## titanium dioxide [Pnma], (001) facet, 9.1 Å thick
PBE results
average nearest-neighbor distance: 1.862 angstrom
vertical distance between the film's topmost and bottommost nuclei: 7.749 angstrom
shortest interatomic distance: 1.808 angstrom

## IrNiCuAl3 [P4mm], (110) surface, 6.3 Å film
PBE results
average nearest-neighbor distance: 2.521 angstrom
vertical distance between the film's topmost and bottommost nuclei: 4.588 angstrom
shortest interatomic distance: 2.413 angstrom

## In<sub>2</sub>TeSe [R3m], ultrathin sheet, thickness of 3 layers
PBE+D3(BJ) results
average nearest-neighbor distance: 2.755 angstrom
thickness t measured between outermost atomic centres: 22.43 angstrom
average layer-to-layer distance: 8.477 angstrom

## MnCo [P-6m2], (11-20) facet, 3.7 Å thick
PBEsol results
remark: doubtful
average nearest-neighbor distance: 2.219 angstrom
vertical distance between the film's topmost and bottommost nuclei: 2.270 angstrom
shortest interatomic distance: 2.088 angstrom

## germanium diselenide [Fdd2], (100) facet, 12.8 Å thick
PBE results
average nearest-neighbor distance: 2.374 angstrom
vertical distance between the film's topmost and bottommost nuclei: 11.61 angstrom
shortest interatomic distance: 2.284 angstrom

## monoclinic zirconium dioxide [P2<sub>1</sub>/c], (001) facet, 5.3 Å thick
PBE results
average nearest-neighbor distance: 1.997 angstrom
vertical distance between the film's topmost and bottommost nuclei: 4.516 angstrom
shortest interatomic distance: 1.982 angstrom

## alpha-copper indium diselenide, (110) facet, 4.1 Å thick
PBEsol results
average nearest-neighbor distance: 2.425 angstrom
vertical distance between the film's topmost and bottommost nuclei: 2.712 angstrom
shortest interatomic distance: 2.323 angstrom

## PtCuAl<sub>3</sub> [P3m1], (11-20) facet, 8.4 Å thick
PBEsol results
average nearest-neighbor distance: 2.481 angstrom
vertical distance between the film's topmost and bottommost nuclei: 6.476 angstrom
shortest interatomic distance: 2.446 angstrom

## barium disilicide [P6/mmm], (11-20) facet, 10.2 Å thick
PBEsol results
average nearest-neighbor distance: 2.724 angstrom
vertical distance between the film's topmost and bottommost nuclei: 8.745 angstrom
shortest interatomic distance: 2.363 angstrom

## Ga<sub>6</sub>Te<sub>2</sub>SSe<sub>3</sub>, ultrathin sheet
PBE results
average nearest-neighbor distance: 2.486 angstrom
thickness t measured between outermost atomic centres: 5.024 angstrom
cell parameter a: 6.739 angstrom
mean interatomic distance between tellurium and its 3 nearest neighbouring atoms: 2.674 angstrom
mean interatomic distance between sulfur and its 3 nearest neighbouring atoms: 2.372 angstrom

## GST124 [R-3m], (10-11) facet, 7.6 Å thick
PBEsol results
average nearest-neighbor distance: 2.816 angstrom
vertical distance between the film's topmost and bottommost nuclei: 7.381 angstrom
shortest interatomic distance: 2.705 angstrom

## MnNbC<sub>2</sub> [P6<sub>3</sub>/mmc], (10-10) facet, 4.9 Å thick
PBEsol results
remark: doubtful
average nearest-neighbor distance: 1.989 angstrom
vertical distance between the film's topmost and bottommost nuclei: 3.510 angstrom
shortest interatomic distance: 1.938 angstrom